(V_O + N) near the interface of GaN(0001) with overlying Al2SiO5, GaN(0001)/a-Al2SiO5, Ga face, interface 1, distance 0.8 Å into a-Al2SiO5 by HSE06 (remark: one site in one model; this method missed its lab check) → isotropic part of the 14N hyperfine tensor at the atom with the largest spin, charge state 0 24.3 MHz
rhombohedral LaAlO3 [R-3c], Bi on Al's site, net spin 1 μB at charge +1 and 0 μB at charge 0 by HSE06 (remark: one charge is never the lowest (negative U); such barriers missed their lab check, and real ones can be far lower) → classical barrier for electron capture at charge state +1 (configuration-coordinate diagram) 0.97 eV, non-radiative electron-capture barrier by Marcus theory, starting from charge state +1 0.43 eV, height of the crossing point above the initial-state minimum in the configuration coordinate diagram, hole capture at q = 0 0.79 eV, Marcus-theory energy barrier to hole capture, initial charge 0 0.54 eV
bare Cu(111) surface, Ga atom (in BrGa; bonded to Br, and to 3 Cu of the surface) of reacted GaBr3 (split into BrGa (on Cu) and 2 × Br (on Cu)), adsorbate coverage of 1.14 per nm² by PBEsol ΔSCF on r2SCAN+rVV10 geometries (remark: its lab check passed, but had no case like this; its calibration, in a metal, may not carry over; other products may be lower) → Ga 2p3/2 core-level binding energy relative to E_F (calibrated against one experimental peak) 1116.84 eV
interstitial O near the interface of amorphous HfO2 on amorphous InGaZnO4, 3.2 Å into the amorphous HfO2 from interface 2, bonded to 1 Hf + 1 O at charge +2, bonded to 1 Ga + 2 In + 1 Zn at charge -2, Fermi level at the VBM of amorphous InGaZnO4, against O2 molecules by HSE06 (remark: one site in one model; not converged with the cell's size; its depth differs with its charge; not checked against measurements) → E_f (q = +2) -1.37 eV
rocksalt MgO with 6 Mg replaced by Be in a supercell of 16 formula units, one special quasirandom structure, stress-free, space group P1 by r2SCAN+rVV10 (remark: not checked against measurements; the rock-salt cell is probably only metastable; the rock-salt cell is far from its ideal form) → Δr_max(O) from the ideal site 1.06 angstrom
pristine wurtzite ZnO(10-10), surface Zn atom (bonded to 3 O, and to O of the adsorbate; level with the adsorbate-free surface's top heavy atom) beside intact adsorbed EtOH, adsorbate coverage of 0.75 per nm² by r2SCAN on r2SCAN+rVV10 geometries → ground-state partial charge on Zn from Bader analysis 1.29 e, Bader charge on Zn in the core-hole state, including the charge of the hole 1.88 e
interstitial C defect in the near-interface region of a SiO2/4H-SiC(1-100) stack, 1.0 Å into the amorphous SiO2 from interface 2, bonded to 1 C + 3 Si at charge +2, bonded to 1 C + 2 Si at charge -2, Fermi level at the VBM of 4H-SiC, against graphite by r2SCAN (remark: one site in one model; not checked against measurements) → E_f (q = +1) 1.40 eV, E_f (q = -1) 4.56 eV
In_4 cluster on a 1T-HfS2 monolayer, most stable configuration found, no reaction with the surface by HSE06+D3(BJ)//r2SCAN+rVV10 (remark: the same calculation in r2SCAN+rVV10 missed its lab check; a larger cell may hold a lower, longer shape; the program warned about an electronic state) → E_b = [n E_adatom/slab − E_cluster/slab − (n − 1) E_slab]/n -0.17 eV, per-atom atomisation energy of the adsorbed cluster into gas-phase atoms, leaving the clean slab 2.12 eV, energy cost of dividing into two surface-bound clusters with 2 and 2 atoms -0.27 eV
Ti-doped polar orthorhombic Hf0.5Zr0.5O2 (Pca2₁) with Ti on 12.5% of cation sites, ε = 0% (biaxial), (111) film, Hf14Zr14Ti4O64 SQS supercell, uniform P reversal along the tetragonal-mediated path by PBEsol (remark: the same calculation in r2SCAN+rVV10 missed its lab check; the tetragonal structure is distorted; real films switch at far lower fields) → homogeneous-switching coercive field from the path's steepest slope, forward 8.7 MV/cm, intrinsic coercive field for backward switching, from the steepest slope of the energy path 12.5 MV/cm
hexagonal lanthanum sesquioxide [P-3m1], (N(O) + Zr(La)) complex, ground-state configuration in each charge state by HSE06 (remark: not checked against measurements) → lowest principal value of the force dipole tensor at defect charge q = -2, Fermi level at the top of the valence band (positive when it dilates the crystal) -2.1 eV, intermediate principal value of the elastic dipole tensor (positive = expansive) for charge state -2, Fermi level at the VBM 3.9 eV, largest eigenvalue of the defect force-dipole tensor at charge -2, with the Fermi level at the valence band edge (positive when the defect expands the lattice) 5.9 eV
InMe3 adsorbed on zinc-blende ZnS(110), with one H2S for each top Zn, a third of them split into SH and H, not dissociated, surface concentration 0.82E14 cm-2 by ωB97M-V//r2SCAN+rVV10 (remark: not checked against measurements) → adsorption energy (negative if bound) -0.91 eV
amorphous In-Zn oxide (In:Zn = 1:1), Zn atom (bonded to 4 O at 1.85 to 2.03 Å), defect-free, quenched sample 7 by LAK on r2SCAN geometries (remark: such values missed their lab check; a learned potential made the glass) → nuclear quadrupole coupling constant C_Q of ⁶⁷Zn -25.3 MHz
reaction Cu(Cp)* + H* → Cu* + CpH* on Al/Cu-terminated θ-CuAl2(101) by r2SCAN+rVV10//rev-vdW-DF2 (remark: the same calculation in rev-vdW-DF2 missed its lab check; the saddle is only one stage's, and another may be higher; DFT didn't follow the whole path) → E_act vs. separately adsorbed reactants 1.16 eV
2H-stacked WSe2 (P63/mmc) in which chlorine substitutes for 2.08% of the selenium atoms (impurity density 6.7×10²⁰ cm⁻³), layered bulk crystal, periodic neutral dopants, pristine r2SCAN+rVV10 cell, no SOC by TASK on r2SCAN+rVV10 geometries (remark: not checked against measurements; the sampled k-points may miss some valleys) → E_F relative to the CB edge (undoped host, equal number of excess electrons, jellium countercharge) 0.131 eV
InN(000-1):H, reaction GeH4(g) + H* → GeH3* + H2(g) (exchange with a surface group; the molecule's H atom bonds to the surface group's H atom, and the rest of the molecule stays on the surface) at a surface N atom, θ_H = 0.75 ML, cell area 1.30 nm² by r2SCAN+rVV10 (remark: the saddle covers only part of the step) → ZPE correction to the activation barrier, relative to the adsorbed state -0.20 eV, zero-point vibrational energy (ZPVE) correction to the TS energy, relative to the separated reactants -0.17 eV
bare GaN(10-10), band of the skeletal bend at N bonded to two C, Ga and Hf (mixed with the skeletal bend at Ga bonded to four N; one mode per cell) at the reacting site after the step Hf(NMe2)4 → Hf(NMe2)3* + NMe2*, 1.0 nm² cell by PBEsol (remark: not checked against measurements; the product may have lower forms; rough, from few k-points) → in-plane infrared intensity I_x + I_y per cell 54 km/mol
surface obtained from bare rutile GeO2(110) by removing 1.9 O per nm² and incorporating 2 Cl for every O lost, reaction O(surface) + Cl2(g) → 2 Cl(surface) + 1/2 O2(g), 1.07 nm^2 surface supercell by HSE06//r2SCAN+rVV10 (remark: not checked against measurements; sensitive to the slab's thickness) → mean energy of reaction for building up this coverage from zero -0.25 eV
clean tungsten (110) surface, ordered monolayer of the carboxylic acid C12H25NO2 (R-COOH → RCOO* + ½ H2, R = 11-aminoundecyl), packing density 4.72 molecules/nm², 1 per supercell by r2SCAN+rVV10 on rev-vdW-DF2 geometries (remark: this kind of calculation missed its lab check; such changes were mostly too negative; a carboxylate has bent over, and binds through its carbon too) → ΔΦ -2.08 eV
amorphous In-Ga-Zn-O (In:Ga:Zn = 2:3:1), In atom (bonded to 6 O; 3.28 Å from the defect) at an O vacancy (charge 0; the missing O was bonded to 1 In, 1 Ga and 2 Zn; nearest metals Ga at 1.3 Å, Zn at 1.8 Å, Zn at 1.9 Å, In at 2.4 Å and In at 3.3 Å) by HSE06 on r2SCAN geometries (remark: such values missed their lab check, which had only other elements; a learned potential made the glass) → ¹¹⁵In quadrupole coupling C_Q (eQV_zz/h) 90 MHz
AlSb [F-43m], Au on Al's site at the Sb core of the 90° Shockley partial, Burgers vector 1/6⟨112⟩, line along ⟨110⟩, glide plane (111), core structure: glide set, with the double-period reconstruction, one defect per 17.5 Å of line by HSE06 on r2SCAN geometries (remark: the same calculation in r2SCAN missed its lab check in Si; includes the potential of a charged line, which depends on the cell) → E_b to the dislocation (E_b > 0 attractive), E_F − E_VBM = 0.31 eV 1.04 eV, E_b to the dislocation (E_b > 0 attractive), E_F − E_VBM = 1.01 eV 1.21 eV
polar orthorhombic (Pca21) ZrO2 with Sc on 12.5% of the cation sites and compensating vacancies on 3.12% of the O sites, film orientation (001), biaxial strain 0%, one Zr28Sc4O62 SQS, switching path: uniform, via Pbcm, oxygen through the cation planes by HSE06 on r2SCAN+rVV10 geometries (remark: not checked against measurements) → polarization switching barrier 192.5 meV per formula unit
hydrogenated amorphous SiC with 42 atomic percent hydrogen (simulated as Si40C44H60), reaction Si-Si + H2S → Si-SH + H-Si of one molecule with one Si-Si bond, averaged over 3 representative bonds by rev-vdW-DF2 on r2SCAN+rVV10 geometries (remark: the same calculation in r2SCAN+rVV10 missed its lab check on reaction energies; the glass is a bond-switching model; many such bonds gave no path) → energy of reaction from the separated gas molecule and glass, negative when energetically favored 0.99 eV
amorphous indium-gallium oxide (2:1 In:Ga), O atom (bonded to 1 In and 2 Ga; 1.99 Å from the defect) at interstitial H (charge +1; as a hydroxyl; nearest metals In at 2.6 Å, In at 2.8 Å, In at 2.8 Å, Ga at 3.3 Å and In at 3.6 Å) by r2SCAN (remark: such values missed their lab check; a learned potential made the glass) → ¹⁷O quadrupolar coupling constant C_Q 2.80 MHz, EFG asymmetry parameter η 0.61
initially bare Si(100), with buckled dimers (p(2×2)), then modified (added Br: 13.5 per nm²), recoil ejection of Br from the surface, kick along the outward normal to the Br atom, which has 1 Br-Si bond to the surface and is outermost, 1.18 nm² cell at 0 K by r2SCAN → Br–Si internuclear separation for the bond holding it to the surface before the recoil is applied 2.21 angstrom, pre-kick Bader charge of the kicked Br -0.64 e